Simulation summary

compound & symmetry & case & theory & remark & WF [eV] & experimental value \\
\hline
face-centered cubic Pd (001) surface & - & t$_{film}$ = 9.8 Å & PBEsol & - & 5.17 & Pd (Fm-3m): work function 5 eV (polycrystal, preferred literature value) \\
FeCoTe2 & P-4m2 & 2D slab, 3 layers & LDA & doubtful & 4.22 & - \\
L1₂-ordered AgPt$_{3}$ (111) surface & - & t$_{film}$ = 4.5 Å & PBEsol & - & 5.42 & - \\
IrPd$_{2}$NiSi$_{2}$ (11$\bar{2}$0) surface & P3m1, trigonal & t$_{film}$ = 4.0 Å & PBEsol & - & 4.87 & - \\